r2SCAN+SOC predicts that K2LiCoCl6 (space group P-3m1) has a r2SCAN-calculated gap including spin-orbit effects of 1.83 eV.

r2SCAN+SOC gives PSeBr (space group P21/c) a r2SCAN-calculated gap including spin-orbit effects of 1.92 eV.